First-principles data

With r2SCAN, we obtain for Be(OH)2 (P212121) (remark: without LO-TO splitting) a top zone-centre optical mode of 3582 cm^-1.
With r2SCAN+U, we obtain for Bi2ZnFeO6 (R3) (remark: without LO-TO splitting) a top zone-centre optical mode of 593 cm^-1.